[r²SCAN] orthorhombic yttrium gold silicide Y15AuSi16 (space group Cmm2, No. 35): magnetization M = 0.0 μ_B/atom
[r2SCANh] monoclinic Al31Ge16BiS16 (space group P2, No. 3): magnetization M = 0.0 μ_B/atom
[HSE] orthorhombic ordered Sn0.125Ge0.875O2 (space group Pmmm, No. 47): magnetization M = 0.0 μ_B/atom
[r²SCAN] tetragonal magnesium palladium antimonide MgPd8Sb2 (space group P4/mmm, No. 123): magnetization M = 0.0 μ_B/atom